Within DFT-r2SCAN, tetragonal Rb2NbSeCl5 (I4mm) (at 2 GPa) (remark: without LO-TO splitting) is found to have an ω_max(Γ) of 353 cm-1.